## Ti2Si2O7 (C2/m)
r2SCAN results
modulus of rigidity (G): 75 GPa
elastic modulus (E): 197 GPa